| crystal | space group | functional | density [g/cm³] | energy above competing phases [meV/atom] | cohesive energy [eV/atom] |
|---|---|---|---|---|---|
| ordered InAs0.8P0.2 | C2 | r2SCAN+rVV10 | 5.45 | 2 | 3.26 |